Computed values

Task: estimate the GGA-PBEsol result for TlAlPAs in Cm.
Answer: formation energy per atom -0.15 eV atom⁻¹

Q: What does DFT-LDA give for Sb$_{2}$S$_{2}$Te in I4/mmm (remark: doubtful: it includes the strain energy of another functional's geometry)?
A: The formation energy per atom is -0.13 eV atom⁻¹.

Q: What does AM05 give for KRuO$_{3}$ in Pm$\bar{3}$m (remark: doubtful: it includes the strain energy of another functional's geometry)?
A: The formation energy per atom is -1.25 eV atom⁻¹.

Task: estimate the MS2 result for NaAlS$_{2}$ in I$\bar{4}$2d (remark: doubtful: it includes the strain energy of another functional's geometry).
Answer: formation energy per atom -1.36 eV atom⁻¹

Q: What does r2SCAN meta-GGA give for Ti$_{5}$Sb in Cmmm?
A: The formation energy per atom is -0.27 eV atom⁻¹.

Task: estimate the r2SCAN meta-GGA result for CuV$_{2}$Se$_{4}$ in C2/m.
Answer: formation energy per atom -0.66 eV atom⁻¹

Q: What does PET-OMat-S (machine-learned potential) give for Ir$_{2}$Co$_{8}$Ni in C2/m?
A: The formation energy per atom is 0.03 eV atom⁻¹.

Q: What does r2SCAN meta-GGA give for In$_{5}$AsSb$_{4}$ in Cmmm?
A: The formation energy per atom is 0.09 eV atom⁻¹.